First-principles data

When monoclinic NiCa16Cs15I16Br32 (Cm, No. 8) is calculated with r²SCAN0, the theoretical bandgap is 4.38 eV.

We ran r2SCAN meta-GGA on the (010) surface of orthorhombic NaTi2N3 (sodium titanium nitride) (Cmc2_1, No. 36) and found that its surface energy is 1.60 J m⁻².

We ran r2SCAN meta-GGA on CrNb4V2SiO20 (P2) and found that its volumetric mass density is 4.02 g/cm^3, its energy above the convex hull of competing phases is 15 meV atom⁻¹ and its crystal binding energy relative to isolated atoms is 6.20 eV atom⁻¹.

When the (20-21) surface of AcF3 (P63/mmc) is calculated with r2SCAN meta-GGA, the surface energy is 0.68 J m⁻².

When monoclinic ordered Ba0.2Sr0.8O (C2/m, No. 12) is calculated with HSE06 hybrid DFT, the theoretical bandgap is 4.39 eV.

When the (0001) surface of TaMoN2 (P-6m2) is calculated with r2SCAN meta-GGA, the surface energy is 1.42 J m⁻².

When Au3TaS4 (P-43m) is calculated with r2SCAN meta-GGA, the volume is 26.1 Å^3/atom.

When tetragonal Sc18Sn4N17 (scandium tin nitride) (P4/mmm, No. 123) is calculated with r²SCAN+rVV10, the volume is 13.1 Å^3/atom.

We ran r2SCAN meta-GGA on L21 GaTiNi2 and found that its volumetric mass density is 7.87 g/cm^3, its energy above the convex hull of competing phases is -41 meV atom⁻¹, its crystal binding energy relative to isolated atoms is 4.76 eV atom⁻¹ and its DOS at the Fermi level is 0.84 per eV per atom.

We ran r²SCAN+rVV10 on triclinic Bi4O7 (bismuth oxide) (P-1, No. 2) and found that its shear elastic modulus is 43 GPa and its Young modulus is 111 GPa.

We ran r2SCAN meta-GGA on the (120) surface of orthorhombic Sc2GeO5 (Pnnm, No. 58) and found that its surface energy is 1.15 J m⁻².

We ran r2SCAN meta-GGA on Li11Mg2Ga5Al6O24 (C2/m) and found that its bulk modulus B0 is 153 GPa.